Task: estimate the r2SCAN+rVV10 result for the etch step I(g) → I (on its neighbour Si), with the surface's Si-Si (the named bond) parted, and Si-H formed (the first reaction of I• near the Si-Si dimer bond of (*Si)2(*SiH)SiI) on Si(100)-(2×1), with one H on each dimer atom (1.18 nm² cell) (remark: this method missed its lab check on barriers; a barrierless path may exist; another bond may react more easily; semilocal DFT tends to lower or remove radicals' barriers; the etchant has already bound at the start; the saddle covers only part of the step; the saddle may be that of another motion).
Answer: Ea,rev 0.36 eV

Q: What does HSE06 give for Cl(C)–N(C) in 4H-carborundum in P63mc, No. 186 (4H polytype, charge +1, spin 1/2, on the hexagonal site of C and the hexagonal site of C, about C1 symmetry, nucleus: Si with 4 C at 1.88 to 1.90 Å and 1 Si at 2.64 Å, 2.64 Å from the atom with the most spin) (remark: the isotropic part lacks core polarization)?
A: The ²⁹Si principal hyperfine coupling constant (smallest in magnitude) is -20.1 MHz, the ²⁹Si hyperfine parameter A2 (principal values ordered by magnitude) is -20.4 MHz and the largest-magnitude principal component of A(²⁹Si) is -24.7 MHz.

Task: estimate the r2SCAN+rVV10 with HSE06 band edges result for a Ca(Sb) center in stibnite antimony(III) sulfide in Pnma, No. 62 (4c site, 6 S neighbors, mean distance 2.84 Å, chemical potentials giving the lowest formation energy: Δμ(Ca) = -4.95 eV, Δμ(Sb) = -0.8 eV (elemental references)) (remark: a lower state may be missing; not checked against measurements).
Answer: E_form at the VBM (q = +1) 0.04 eV, E_form at the VBM (q = -1) 1.01 eV and ΔHf (EF = E_VBM + Eg/2) 0.09 eV

Q: What does LC-ωPBE-D3(BJ)/SMD//B3LYP-D4 give for the scission by HF(aq) with HCl(aq) of the Si–N bond in the Si(OH)F2-NHSiH3 cluster model of SiN_x (3 extra explicit H2O, [preassociated etchant] = 1 M, associative alternative to the lowest-energy path found) (remark: this method missed its lab check; rough, as a constrained structure stands in for a saddle; ωB97M-V's Si-N barriers are far below those from measured etch rates)?
A: The Gibbs energy of activation at 25 °C taken as the largest increase from the reactants or any preceding minimum is 56.6 kJ mol⁻¹.

Task: estimate the transition-state theory on r2SCAN+rVV10 result for the ligand transfer O* + Hacnac → O-H* + acnac* (acnac = 4-iminopent-2-en-2-olate), which hands acnac to a top Al atom (originally bonded to 3 O) on clean a-Al2O3 (1.11 nm^2 surface supercell) (remark: not checked against measurements; one patch of a glass that a learned potential made).
Answer: log10 of the surface reaction rate constant in s⁻¹ at 150 °C, from the adsorbed state 12.0

Task: estimate the DD-RSH-CAM result for an In(Hf) center in t-hafnium dioxide (remark: this method missed its lab check).
Answer: transition level ε(-1/+1) measured from the VBM 2.20 eV and transition level ε(-1/+1) measured down from the CBM 5.15 eV

Task: estimate the RPBE result for a single Ag adatom on Pt(111) under 3% of biaxial tension (remark: the same calculation in r2SCAN+rVV10 missed its lab check on metal adatoms; the program warned about an electronic state).
Answer: adsorption energy relative to the free atom (negative = bound) -2.202 eV

Task: estimate the harmonic transition-state theory on RPBE//rev-vdW-DF2 result for the reaction Mo(C6H6)2* → Mo(cyclo[CCHCHCHCHCH])(C6H6)* + H* on Si-terminated tetragonal MoSi2(112) precovered with 6.1 Cl per nm² (cell cross-section 1.65 nm^2) (remark: the surface itself rearranges; the layer rearranges into a higher form than its reference, and a lower one may exist; the search may have missed a lower arrangement of the layer; may include a further rebuilding of the surface; any barrier to entering the layer is left out; only an estimate, as no saddle converged; may be too fast, as any rise to the separated fragments isn't counted).
Answer: base-10 logarithm of the reaction probability per incident gas molecule at 300 °C, if not blocked by the layer -27.9

Task: estimate the LAK on r2SCAN geometries result for an O atom (bonded to 1 Ga and 2 Zn; 3.92 Å from the defect) at interstitial H (charge +1; as a hydroxyl; nearest metals Zn at 2.3 Å, Zn at 2.3 Å, Zn at 2.5 Å, Zn at 2.6 Å and Zn at 2.6 Å) in non-crystalline Ga-Zn oxide of metal composition Ga:Zn = 1:5 (remark: such values missed their lab check; a learned potential made the glass).
Answer: ¹⁷O C_Q 2.97 MHz

Task: estimate the harmonic transition-state theory on RPBE//rev-vdW-DF2 result for Si2H6* → SiH3SiH2* + H* on acac-precovered Rh(211) (1.7 acac/nm²) (1.78 nm² cell, acac: acetylacetonate) (remark: it may split as it lands; only an estimate, as no saddle converged; the reactant is unbound in this method, so this means little).
Answer: log10(kf/s⁻¹) at 200 °C -10.4, log10(kf/s⁻¹) at 300 °C -6.5 and log10(kf/s⁻¹) at 400 °C -3.8

Task: estimate the RPBE ΔSCF on r2SCAN+rVV10 geometries result for an N atom (bonded to 2 C and Si, and to Ru of the surface) of intact adsorbed SiH2(NEt2)2 on Ru(0001), with a quarter layer of O in hcp hollows (2×2) (coverage 0.57 per nm²) (remark: its lab check passed, but had no case like this; partly dissociated, with a bond stretched by over 18%; at best metastable, as a reacted form is lower; a bond of the surface opens).
Answer: N 1s core-level binding energy (CLBE, Fermi-level reference, aligned to one measured peak) 398.58 eV

Task: estimate the PBEsol on rescaled r2SCAN geometries result for a free-standing (100) nanofilm (thickness 1.75 nm) of cobalt monosilicide in P213, No. 198 (32 atomic planes, top and bottom both Co/Si-terminated, each 0.87 Å from the next Co/Si layer inward as cut, ordered overlayer of 5.2 N adatoms per nm² on the upper surface) (remark: not checked against measurements).
Answer: surface binding energy per adsorbed N atom with respect to ½ N2 (negative if favourable, not ZPE-corrected) -0.01 eV